Computed values

Within HSE06 hybrid DFT, Cs₂SeI₄ [I4/mmm] is found to have an incompressibility of 6 GPa. Within HSE06+D3(BJ), InGaI₆ (indium gallium iodide) [C2] is found to have an incompressibility of 18 GPa. CaPb₂Br₆ (calcium lead bromide) [R3̄m] was studied in optB88-vdW, where its incompressibility equals 18 GPa. TiNbGe (titanium niobium germanide) [Pmm2] was studied in SevenNet-0 (machine-learned potential), where its incompressibility equals 169 GPa. Within Stillinger-Weber (force field), ZnHgS₂ (zinc mercury sulfide) [Pmn2₁] is found to have an incompressibility of 82 GPa. BaMg₂P₂ (barium magnesium phosphide) [Fddd] was studied in PET-OMAD-S (machine-learned potential), where its incompressibility equals 50 GPa. intermetallic Ag₁₀InSn [C2/m] was studied in PET-OMAD-S (machine-learned potential), where its incompressibility equals 99 GPa. Within GGA-PBEsol, Sr₂ScTaO₆ (strontium scandium tantalum oxide) [P4/mmm] is found to have an incompressibility of 164 GPa. Within GGA-PBEsol, K₂Li₂SnTe₄ (potassium lithium tin telluride) [C222] is found to have an incompressibility of 12 GPa. Ba₂NaO₃ (barium sodium oxide) [Immm] was studied in GGA-PBEsol, where its incompressibility equals 63 GPa. Within PET-OMat-S (machine-learned potential), Sn₃Ge₃Si₂ [Pmm2] is found to have an incompressibility of 50 GPa. MoNiGe (molybdenum nickel germanide) [Pnma] was studied in GGA-PBEsol, where its incompressibility equals 226 GPa. Y2Br4ICl [Cm] was studied in MACE-MPA-0+D3(BJ) (machine-learned potential), where its incompressibility equals 8 GPa. Be₂HgZnTe₄ (beryllium mercury zinc telluride) [P3m1] was studied in GGA-PBEsol, where its incompressibility equals 51 GPa. Within SevenNet-0 (machine-learned potential), Hf2Nb2CN3 [P-3m1] is found to have an incompressibility of 303 GPa. Within PET-MAD-S 1.6 (machine-learned potential), RhLaAsF [P4/nmm] is found to have an incompressibility of 101 GPa. Within GGA-PBEsol, Lu₃YSb₂Se₂ [Cm] is found to have an incompressibility of 77 GPa. Ca3PBr3 [Pm-3m] was studied in PBEsol+D3(BJ)-ATM, where its incompressibility equals 44 GPa. intermetallic BaAg₂Ga [R3̄m] was studied in HSE06 hybrid DFT, where its incompressibility equals 39 GPa. intermetallic LaPd₄Cu [Cmmm] was studied in GGA-PBEsol, where its incompressibility equals 144 GPa. Within PET-OMAD-S (machine-learned potential), intermetallic Ti₃NbW₂Al₂ [I4mm] is found to have an incompressibility of 149 GPa. Ga₃BN₂As₂ [Cm] was studied in GGA-PBEsol, where its incompressibility equals 118 GPa. Within r2SCAN meta-GGA, MgCdO₂ (magnesium cadmium oxide) [I4̄2d] is found to have an incompressibility of 118 GPa. BaCaAs₂ (barium calcium arsenide) [P6̄m2] was studied in SG4, where its incompressibility equals 43 GPa.